Calculated properties

| crystal | symmetry | system | theory | remark | result |
|---|---|---|---|---|---|
| Mo diffusion along the coincidence interface of Rh(111) with N-terminated TiN(111) | - | matched at 16:13 surface cells, rotated by 13.9°, TiN strained by -0.4% and -0.4% | RPBE | the same calculation in r2SCAN missed its lab check; an idealized interface | migration barrier of the pair of substitutional Mo and a vacancy on Rh sites (along [-101]) 1.88 eV; migration barrier of the pair of substitutional Mo and a vacancy on Rh sites (along [1-21]) 1.88 eV |
| a single W adatom on Ta(110) with Pd in a quarter of its top layer | - | - | DFT-PBEsol | the same calculation in r2SCAN+rVV10 missed its lab check on metal adatoms; the added element's arrangement is assumed | adsorption energy from the free atom (negative if bound) -6.907 eV |
| a-GaZnO (Ga:Zn = 1:1) | - | O atom (bonded to 2 Ga and 1 Zn; 2.97 Å from the defect) at an O vacancy (charge +2; the missing O was bonded to 1 Ga and 2 Zn; nearest metals Ga at 2.3 Å, Zn at 2.4 Å, Zn at 2.9 Å, Ga at 2.9 Å and Ga at 3.1 Å) | DFT-r2SCAN | not checked against measurements; a learned potential made the glass; without the cell's charged background, about 0.2 eV higher per unit of positive charge; with the core hole its sign may differ | initial-state O 1s binding-energy shift (relative to its element's mean in the defect-free film) 0.50 eV; initial-state O 1s binding-energy shift (relative to the same atom without the defect) 0.31 eV |
| otherwise H-covered 4H-SiC(0001) with bilayer steps | - | reaction CH3Cl(g) → CH3* + Cl* (dissociative adsorption) at two neighbouring atoms of a step's edge (bare C and bare C), 2.62 nm² cell | r2SCAN+rVV10 | not checked against measurements | adsorption energy before reaction (negative if bound) -0.26 eV; reaction energy (from the separated reactants to the product) -2.64 eV |
| Si-terminated C49-TiSi₂(021) with one Ti atom 4.2 Å below the surface replaced by Nb | - | a < c < b axis convention | RPBE on rescaled rev-vdW-DF2 geometries | the same calculation in rev-vdW-DF2 missed its lab check on pure metals; the real surface would probably be partly covered by its own adatoms | substitution energy (Nb taken from solid Nb, Ti returned to solid Ti) 0.16 eV; segregation energy (from the like site 4.5 Å deep, negative if this site is favored) -0.06 eV |
| a-InGaZnO (In:Ga:Zn = 3:1:1) with one O atom replaced by F | - | O site originally coordinated by two Zn at 2.00 and 2.06 Å and two In at 2.12 and 2.21 Å | HISS | a learned potential made the glass; not checked against measurements; one site in one model | Fermi level, counted upwards from the conduction band minimum, at which the ion takes two electrons and parts into a neutral O vacancy and a distant ion (charge +1) 0.68 eV |
| Si(111), with one CH3 on each top Si atom | - | etch step (*Si)3Si(CH3) + HF(g) + HF(g) → (*Si)3SiF + CH4(g) + HF(g) (HF replacing CH3, with a second HF as the proton's relay), 1.15 nm² cell | RPBE//r2SCAN+rVV10 | not checked against measurements | co-adsorption energy of both molecules before reaction (negative if bound) -0.18 eV; reaction energy (from the separated reactants to the separated products) -1.65 eV; reaction energy (from the separated reactants to the adsorbed products, before desorption) -1.66 eV; desorption energy of both gaseous products 0.01 eV |
| unfunctionalized AlN(10-10) | - | ordered monolayer of the thiol C6H5F9S (R-SH → RS* + H*, R = 1H,1H,2H,2H-perfluorohexyl, H* on a surface anion), Γ = 2.16 molecules nm⁻², 1/cell | rev-vdW-DF2 | this kind of calculation missed its lab check | monolayer thickness (from the uncoated surface's top atom to the molecules', not counting H) 6.8 Å |
| single Sc atom on freestanding 1T-TiS₂ monolayer with two S vacancies at nearest sites on opposite faces | - | - | rev-vdW-DF2 on r2SCAN+rVV10 geometries | not checked against measurements; the empty opening is metastable; assumes that the spin changes freely | barrier to pass through the sheet from where it lands 0.91 eV |
| clean monoclinic ZrO₂(-111) slab | - | B atom (bonded to 3 Cl, and to O of the surface) of intact adsorbed BCl3, adsorbed at an areal density of 0.75/nm² | r2SCAN+rVV10 | - | shortest bond length B-Cl 1.80 Å; longest bond length B-Cl 2.01 Å; bond length B-O (to the surface) 1.37 Å; height above the adsorbate-free surface's top heavy atom 1.3 Å |
| gas-phase conversion of Co(CH₂CHCH₂)(CO)₃ to Co(SiCl₃)(CO)₃ via silylation by SiHCl₃ with release of CH₃CHCH₂ | - | - | ωB97M-V//ωB97X-D3(BJ) | not checked against measurements; an atom bridges the metal and another atom in the product | reaction enthalpy at 298 K 15.9 kJ/mol; Gibbs energy of reaction at 100 °C and 1 bar 9.7 kJ/mol; Gibbs energy of reaction at 200 °C and 1 bar 8.6 kJ/mol; Gibbs energy of reaction at 300 °C and 1 bar 7.6 kJ/mol; Gibbs energy of reaction at 400 °C and 1 bar 6.7 kJ/mol |
| theta-aluminium oxide | C2/m, No. 12 | Si substituting for Al adjacent to an O monovacancy, charge -1, at a 3-fold site of O, C1 symmetry, atom: the defect's Si, with 3 O and 1 Al as neighbours | RPBE at r2SCAN's lattice | - | single-atom (Einstein) wavenumber (stiffest axis, with all other atoms held) 503 cm-1 |
| the reaction H2O2* → 2 OH* on Co(0001) | - | - | rev-vdW-DF2 | this method missed its lab check; only an estimate, as no saddle converged | activation barrier from the adsorbed reactant 0.09 eV; energy of the transition state relative to the gas-phase reactant -0.48 eV |
| amorphous In2O3 | - | In atom (neighbours O at 2.01, 2.10, 2.12 and 2.65 Å; nearest metal In at 3.09 Å; 2.46 Å from the defect) with the most spin in its sphere at an O vacancy holding one H (charge 0; as H on metal; the missing O was bonded to 4 In; nearest metals In at 2.4 Å, In at 2.5 Å, In at 2.5 Å, In at 2.5 Å and In at 2.6 Å) | DFT-r2SCAN | a learned potential made the glass; it may ionize in a larger cell; this form is never the stable one in HSE06 | net s spin on the atom (in its PAW sphere) 0.105 electrons; net p spin on the atom (in its PAW sphere) 0.075 electrons; net d spin on the atom (in its PAW sphere) 0.005 electrons |
| α-cristobalite SiO₂(101) slab bearing 4.9 single silanols (≡Si-OH) per square nanometer of surface | - | band of the Si-O stretch of OH bonded to Si (mixed with the bend of OH bonded to Si; motion of the slab's own bonds; the lower in wavenumber of 2 such; one mode per cell) at the reacting site before the step Zr-O-H* + HfCl4 → Zr-O-HfCl3* + HCl (earlier: ZrCl4 binds at O-H and loses Cl as HCl, then H2O replaces the grafted group's Cl with OH, releasing HCl (three times)), A_cell = 1.6 nm² | rev-vdW-DF2 | not checked against measurements | infrared intensity (per cell, field normal to the surface) 2.5 km/mol |
| ClF3 adsorbed on bare hexagonal La2O3(0001) | - | coverage 0.83 per nm², reacted: split into FCl (on La) and 2 × F (on La), 2 Cl-F bonds opened | ωB97M-V//r2SCAN+rVV10 | not checked against measurements; other products may be lower | reactive adsorption energy from the gas (negative if exothermic) -4.67 eV |
| Cl interstitial in low-density amorphous InGaZnO₄ (4.75 g/cm³) | - | site where it relaxes to chloride at q = -1, with a Cl–In bond of 2.60 Å and a Cl–Zn bond of 2.71 Å, Fermi level at the CBM, referenced to ½Cl₂ | DFT-HSE06 | a learned potential made the glass; not checked against measurements; one site in one model | formation energy (charge -1) -1.47 eV |
| Ru₂Al₃ | I4/mmm, No. 139 | boron trapped by the ruthenium vacancy, B coordinated by 4 Ru and 1 Al, one Al displaced from its lattice site onto the Ru sublattice | RPBE on rescaled r2SCAN geometries | not checked against measurements | binding energy of interstitial B to the vacancy (positive if they attract, without zero-point energy) 1.08 eV; binding energy of interstitial B to the vacancy (positive if they attract, with zero-point energy from r2SCAN) 1.11 eV |
| gas-phase reaction of Ti(CH₃)Cl₃ with HN(CH₃)₂ to form Ti(N(CH₃)₂)Cl₃ by proton transfer and CH₄ elimination | - | - | ωB97M-V//ωB97X-D3(BJ) | - | Eckart tunneling factor at the highest transition state (100 °C) 7.7; Eckart tunneling factor at the highest transition state (200 °C) 3.1; Eckart tunneling factor at the highest transition state (300 °C) 2.1; Eckart tunneling factor at the highest transition state (400 °C) 1.7 |
| bare a-HfO₂ | - | Cl atom (in Cl3Hf; bonded to Hf, and to Hf of the surface) of reacted HfCl4 (split into Cl3Hf (on Hf and O) and Cl (on Hf)), adsorbed at an areal density of 0.84/nm² | HSE06 ΔSCF on r2SCAN+rVV10 geometries | its lab check passed, but had no case like this; one small patch, and a learned potential made the glass; other products may be lower | core-level Cl 2p3/2 binding energy (from the vacuum level of the adsorbate-free surface, calibrated to one measured line) 205.07 eV |
| ordered Hf₀.₅Zr₀.₅O₂ | Pc, No. 7 | Al substituting for Zr adjacent to interstitial H, M_tot = 1 μ_B at q = -1, M_tot = 0 μ_B at q = -2, metastable state at q = -2 | DD-r2SCAN | one charge is never the lowest (negative U); from an extrapolated curve; such values missed their lab check | relaxation energy (charge -2, from the geometry of charge -1) 0.89 eV; Huang Rhys factor (charge -2, from the geometry of charge -1) 24 |
| solid Ti(C₁₂H₂₃P)₂Cl₄ (SMILES of C₁₂H₂₃P: C₁CCC(PC₂CCCCC₂)CC₁) | - | molecular crystal, SG P21/c, 2 f.u./primitive cell | r2SCAN+rVV10//rev-vdW-DF2 | the same calculation in rev-vdW-DF2 missed its lab check on differences between like compounds | sublimation enthalpy at 298 K 208.4 kJ/mol |
| H interstitial in an amorphous In-Sn mixed oxide (In:Sn = 5:1 by moles of metal) | - | model 6 (155 atoms/cell), Fermi level at EC, reservoir ½H₂ | DFT-r2SCAN | a learned potential made the glass; not checked against measurements; the trap may ionise in a larger cell; includes a lasting rearrangement of the glass | formation energy at the most stable site (charge -1, as a hydroxyl beside two trapped electrons) 1.00 eV |
| palladium silicide | P-62m, No. 189 | interstitial Ni (Niᵢ) diffusion | DFT-r2SCAN | - | Bader charge of Ni (in the lowest state) -0.15 e; magnetic moment of Ni (in the lowest state) 0 μB; relaxation volume (in the lowest state) 13.1 Å³; shortest Ni-Si distance (in the lowest state) 2.30 Å; shortest Ni-Pd distance (in the lowest state) 2.63 Å |
| hafnium orthosilicate | I4₁/amd, No. 141 | Al substituting for Si adjacent to Al substituting for Si, ground-state configuration in each charge state | DD-r2SCAN | not checked against measurements | relaxation volume (charge 0) 8.2 Å³; slope of the formation energy with tensile biaxial strain in the (001) plane (charge 0) -30 meV/%; slope of the formation energy with tensile strain under uniaxial stress along [100] (charge 0, minimum over orientations) -33 meV/%; slope of the formation energy with tensile strain under uniaxial stress along [100] (charge 0, maximum over orientations) 5 meV/% |
| zinc-blende GaSb | F-43m | W on Ga's site, charge +1, 2 unpaired electrons | DFT-PBEsol | - | distance from W to Sb (the 4 nearest Sb) 2.63 Å |
| monoclinic gallia | - | Be substituting for Ga adjacent to Li substituting for Ga, ground-state configuration in each charge state | DFT-HSE06 | the supercell may bias an open shell's anisotropy; not checked against measurements | lowest principal value of the elastic dipole (positive if it expands the crystal) (charge -2, Fermi level at the valence band top) -5.7 eV; middle principal value of the elastic dipole (positive if it expands the crystal) (charge -2, Fermi level at the valence band top) -3.4 eV; highest principal value of the elastic dipole (positive if it expands the crystal) (charge -2, Fermi level at the valence band top) -0.5 eV |
| O vacancy with added N near the amorphous Al₂O₃/amorphous InGaZnO₄ interface | - | d_int = 6.6 Å (in a-InGaZnO₄, from interface #2) | DFT-HSE06 | one site in one model; includes a wider rearrangement of the stack; its depth differs with its charge; not checked against measurements | binding energy (positive if bound) relative to a free N atom (charge +1 before and after) 2.65 eV |
| tungstenite (tungsten disulphide) | P6₃/mmc, No. 194 | C substituting for S adjacent to C substituting for S, 2H polytype, at the measured lattice, charge -1, D3h symmetry, local vibrational mode: the 4th highest of 5, shared by the defect's C and C | DFT-r2SCAN | - | isotope shift of the harmonic wavenumber (¹³C in place of ¹²C at both of the defect's C) -17.0 cm-1 |
| C-type yttrium(III) oxide | - | Ca substituting for Y adjacent to interstitial H, ground-state configuration in each charge state | DFT-HSE06 | its two charges lie on unlike sites or axes; not checked against measurements | transition level above valence band (+1/0) 0.38 eV; pressure coefficient of the transition level's height above the valence band (+1/0) -11 meV/GPa; pressure coefficient of the transition level's depth below the conduction band (+1/0) 40 meV/GPa |
| reaction Ru(tmm)(CO)3* → Ru(tmm)(CO)2* + CO* on Ru(10-15) precovered with 8.9 CO per nm² | - | 1.69 nm² cell, tmm: trimethylenemethane | harmonic transition-state theory on RPBE//rev-vdW-DF2 | an adsorbed state may be short-lived; may be too fast, as any rise to the separated fragments isn't counted; the reactant is unbound in this method, so this means little | log10 of the forward rate constant in s⁻¹ (200 °C) 9.2; log10 of the forward rate constant in s⁻¹ (300 °C) 9.8; log10 of the forward rate constant in s⁻¹ (400 °C) 10.2 |
| reaction 2 WO2Cl2(g) → W(s) + WOCl4(g) + 3/2 O2(g) | - | - | CCSD(T) with measured sublimation enthalpies | - | reaction enthalpy at 298 K 7.83 eV |